First-principles data

Calculations on a Σ5(310) GB in Cu with r²SCAN (our DFT code, on a learned potential's structure, cutoff ev: 520, lead ang: 28, mesh ang: 30, transmission mesh ang: 130) yield an area-specific resistance of 0.153 fΩ m². With CCSD(T) at the basis limit, we obtain for the oxidative addition of the H3C–SiH3 bond to B(OH) an energy barrier of the insertion reaction of 114.23 kJ/mol, a ΔrE of -202.03 kJ/mol and a S–T gap of the attacking species of 299.75 kJ/mol. Calculations on B for Si in plane 3 (site 1, with 4 Si as neighbours) at a contact of amorphous Ti0.50Si0.50 on Si, sample 26 with r²SCAN (VASP, relaxed, k points: 4) yield a segregation energy E_seg from the bulk of -0.89 eV, a change in electron Schottky barrier height of 0.341 eV and a volume increase due to the dopant of -12.4 Å³. Calculations on the loss of COF2 from F3Si–OCF3 with MP2 (PySCF, basis: jun-cc-pV(Q+d)Z) yield a ΔE of -0.274 eV. With r²SCAN (VASP, on a learned potential's structure, mesh: 2), we obtain for nitrogen diffusion via O-Si⁴⁺-O around site 79 in amorphous SiO2 model A (Si-O-Si bond angles of 137° and 138°) a ΔE of the hop of -0.120 eV. Calculations on sulfur migration via the Si³⁺–O–Si³⁺ linkage with a bond angle of 137° (site 13) in model D of the Si(110)–SiO2 interface with HSE06 (CP2K, on a learned potential's structure) yield a formation energy referenced to the atom in crystalline Si of 1.15 eV. Calculations on the Ru(21-30) GB with N_i at site 1 with PET-MAD (a learned potential) yield an energy of segregation per defect of -1.26 eV and a grain boundary excess volume of 0.319 angstrom. With DFT (r2SCAN), we obtain for Sn for Si in plane 1 (site 1, with 3 Ti, 2 Ge and 1 Si as neighbours) at a contact of amorphous Ti0.62(Si,Ge)0.38 on Si0.5Ge0.5, sample 3 a volume increase due to the dopant of 8.09 Å³, an energy change remaining after removal of the dopant of 0.00028 eV and a magnitude of the irreversible volume change left after dopant removal of 0.032 Å³. With HSE06 with spin–orbit coupling, we obtain for substitutional As on Si site 11, coordinated by 4 Ti and 3 Si, on the film side of the interface between Si and amorphous Ti0.50Si0.50 (wide sample 5) a segregation energy E_seg from the bulk of -0.48 eV and a change in electron Schottky barrier height of 0.016 eV. Calculations on oxygen on a monolayer of Al on Os on Al(111) with the mean of r²SCAN and BEEF-vdW yield an O adsorption energy at 1/4 ML coverage of -4.52 eV, a Φ(1/4 ML) − Φ(clean) of 0.46 eV and an E(swapped) − E(unswapped) for the top two layers under oxygen of 1.9 eV/atom. With CCSD(T) (Psi4, basis: cc-pV(T+d)Z), we obtain for the oxidative addition of the H3Si–SiH2CH3 bond to SiH2 a ΔrE of -221.89 kJ/mol. Calculations on a (31-40) grain boundary in Ru with O at interstitial sites 1 and 2 with r²SCAN (our DFT code, on a learned potential's structure, mesh ang: 32) yield an energy of segregation per defect of -1.54 eV and a grain boundary excess energy of 0.8 J/m². With r²SCAN (VASP, unrelaxed), we obtain for a substitutional aluminum dopant at the amorphous-Ti0.50Si0.50-on-Si contact (wide sample 9, atomic layer 1, Si site 5, neighbouring atoms: 2 Ti and 3 Si) a segregation energy E_seg from the bulk of -1.05 eV and a change in electron Schottky barrier height of 0.071 eV. Calculations on Rh Σ3(112) GB + O (interstitial, site 2) with DFT (r2SCAN) yield an energy of segregation per defect of -0.75 eV and a grain boundary excess volume of 0.747 angstrom. Calculations on the sulfur dopant replacing silicon at site 6 of atomic plane 4 (coordinated by 4 Si) at the interface between silicon and amorphous Ti0.50Si0.50, wide sample 8 with r²SCAN (VASP, relaxed) yield a segregation energy E_seg from the bulk of -1.38 eV, a change in electron Schottky barrier height of -0.430 eV and a volume increase due to the dopant of 3.77 Å³. Calculations on O_ads on Tc(0001) covered with one monolayer of Ti (strain = +4%) with r²SCAN (our DFT code, free layers: 2, k points: 12, layers: 4) yield an O adsorption energy at 1/4 ML coverage of -6.89 eV. Calculations on the oxidative addition of the H3C–SiH3 bond to Al(OH) with CCSD(T) at the basis limit yield an energy barrier of the insertion reaction of 176.84 kJ/mol, a ΔrE of -68.50 kJ/mol and a S–T gap of the attacking species of 295.92 kJ/mol. With HSE06 (VASP, on relaxed structures, cutoff ev: 600, fock grid: Normal), we obtain for the As jump between two O neighbors of Si⁴⁺ in Si(111)/SiO2 interface model A (site 8, Si-O-Si bond angles of 131° and 117°) a formation energy referenced to the atom in crystalline Si of 3.77 eV. With LDA (CP2K, on a learned potential's structure, grid ry: 600, mesh ang: 28, transmission mesh ang: 130), we obtain for a Ru (10-15) grain boundary with O at interstitial site 1, substitutional C at the loose site and substitutional S at the tight site an area-specific resistance of 0.94 fΩ m². With the mean of r²SCAN and BEEF-vdW, we obtain for O adsorbed on a Ru/Os/Ru(0001) sandwich structure strained by +3% an O adsorption energy at 1/4 ML coverage of -2.97 eV and an E(swapped) − E(unswapped) for the top two layers under oxygen of 0.19 eV/atom. With HSE06 (CP2K, on a learned potential's structure, auxiliary basis: admm-tz2p), we obtain for the Si diffusion step along Si⁰–Si²⁺–O in SiO2/Si(110) interface model D (entry 5, d(Si–Si) = 2.35 Å, ∠Si–O–Si = 123°) at strain ε = -0.1% a migration barrier Em of 1.83 eV. Calculations on oxygen on a monolayer of Ir on Os on Ir(111) at +4% strain with r²SCAN (our DFT code, free layers: 3, k points: 12, layers: 7) yield an O adsorption energy at 1/4 ML coverage of -1.78 eV and a differential Ead of O (θ from 1/4 to 1/2 ML) of -1.36 eV. Calculations on Si-site Se at the junction of amorphous Ti0.50(Si,Ge)0.50 with Si0.5Ge0.5 (wide sample no. 3, plane 5, site no. 3, local environment: 1 Ge, 3 Si) with DFT (r2SCAN) yield a volume increase due to the dopant of 7.62 Å³, an energy change remaining after removal of the dopant of 0.00036 eV and a magnitude of the irreversible volume change left after dopant removal of 0.24 Å³. Calculations on Ge migration along O-Si⁴⁺-O in amorphous SiO2 under +1.5% strain (model E, around site 25, Si-O-Si angles 120° and 124°) with HSE06 (CP2K, on relaxed structures) yield a ΔE of the hop of 0.420 eV.